- Hg$_{2}$La(11-20) surface (P6/mmm, #191), 12.5 Å slab: DFT (LDA) work function φ 4.19 eV